{"compound": "Cu(cyclo[CCHCHCHCH])(P(CH3)3) adsorbed on Cu(111)", "method": "RPBE//rev-vdW-DF2", "remark": "the same calculation in rev-vdW-DF2 missed its lab check", "E_f (vs. Cu(s), CH4(g), PH3(g), H2(g)) [eV]": 9.00}
{"compound": "(102) twin boundary in m-HfO2", "method": "DFT-r2SCAN", "largest interstitial void radius, measured to the nearest nucleus [Å]": 2.11}
{"compound": "alpha-quartz O2Si", "system": "(Ga_Si + H_i) complex, charge +1, spin 1/2, about C1 symmetry, nucleus: O with 1 Si at 1.60 Å and 1 Ga at 1.74 Å, 3.01 Å from the atom with the most spin", "method": "r²SCAN on HSE06 geometries", "remark": "HSE06, which gave the structure, may spread the hole too far", "e²qQ/h for ¹⁷O [MHz]": -5.15, "Voronoi spin population of the atom [electrons]": 0.086}
{"compound": "amorphous InGaZnO4", "system": "Zn atom (neighbours O at 2.00, 2.01, 2.03, 2.03 and 2.17 Å; nearest metal In at 3.04 Å; 2.41 Å from the defect) at interstitial H (charge +1; as a hydroxyl; nearest metals Zn at 2.3 Å, Zn at 2.4 Å, Zn at 2.5 Å, In at 2.5 Å and In at 2.7 Å)", "method": "HSE06 ΔSCF on r²SCAN geometries", "remark": "not checked against measurements; a learned potential made the glass; without the cell's charged background, about 0.2 eV higher per unit of positive charge", "Zn 2p core-level shift (CLS) from the mean Zn binding energy in the pristine film [eV]": -0.20}
{"compound": "clean Mo(110)", "system": "reaction MoO2Cl2 → MoO2Cl* + Cl* at a full inhibitor layer of hexamethyldisilazane (bound by SiMe3(NHSiMe3) → SiC3H10N* + SiC3H9*; 1.3 per nm²), less one molecule per cell,, simulation cell cross-section 1.54 nm²", "method": "r²SCAN+rVV10", "remark": "not checked against measurements", "reaction energy before product desorption, relative to the separated reactants [eV]": -5.55}
{"compound": "a free-standing (01-12) film of 8 cation layers cut from α (corundum, R-3c) Ga2O3", "system": "indexed on a 5.0 × 5.0 × 13.4 Å cell, with 3 H2O taken up on each face per 27 Å² cell", "method": "r²SCAN+rVV10", "remark": "not checked against measurements", "energy relative to the bulk β (C2/m) phase and free H2O at 0 K [meV per cation]": -134.6, "energy of the crystal that it was cut from relative to the bulk β (C2/m) phase [meV per cation]": -1.3}
{"compound": "initially bare Al(110), after adsorbing 13.3 F per nm²", "system": "reaction 1/2 F2(g) → F(surface), 0.90 nm² cell", "method": "r²SCAN+rVV10", "remark": "this method missed its lab check; a rebuilt layer, which a real surface needn't reach", "mean energy change of the reaction on going from zero to this coverage [eV]": -4.82, "mean energy of reaction for raising the coverage from 8.9 per nm² to this value [eV]": -4.88}
{"compound": "the aqueous cleavage of the Si-C bond of Si(CH3)3-CH3 (a cluster model of a low-k organosilicate) by HF", "system": "3 further explicit waters, etchant at 1 mol/L, direct path with no adduct", "method": "PBE0-D3(BJ)/SMD//B3LYP-D4", "remark": "this method missed its lab check", "reactant-complex free energy at 25 °C, referenced to the free reactants [kJ mol⁻¹]": 25.9, "relative Gibbs free energy of transition state 1 (H transfer, 25 °C, separated reactants = 0) [kJ mol⁻¹]": 158.9, "free energy of the intermediate before bond cleavage with respect to the isolated reactants at 25 °C [kJ mol⁻¹]": 152.5, "Gibbs energy of the second transition state relative to the separated reactants (Si-F forms and Si-C breaks, 25 °C) [kJ/mol]": 161.6, "Gibbs free energy of the product complex relative to the separated reactants at 25 °C [kJ mol⁻¹]": -79.6}
{"compound": "Ru(PF2)(PF3)* dissociation into Ru(PF3)* and PF2* on Ru(0001)", "method": "harmonic transition-state theory on rev-vdW-DF2", "remark": "this method missed its lab check on barriers; a bond is so stretched that an adsorbate may be little more than its pieces; a ligand is bound by another atom than usual", "log10(k_rev/s⁻¹) at 300 °C, per site at unit coverages": 5.4}
{"compound": "Si", "space_group": "Fd-3m", "system": "ordered alloy with Be on 1 of 16 Si sites, neutral Si15Be cell of symmetry F-43m, in tension along [111], other stresses relaxed", "method": "DFT-r2SCAN", "volumetric strain at a tensile strain of 1% [%]": 0.5, "volumetric strain at a tensile strain of 2.5% [%]": 1.2, "volumetric strain at a tensile strain of 5% [%]": 2.3, "volumetric strain at a tensile strain of 7.5% [%]": 3.7, "volumetric strain at a tensile strain of 10% [%]": 5.3, "volumetric strain at a tensile strain of 12.5% [%]": 7.1}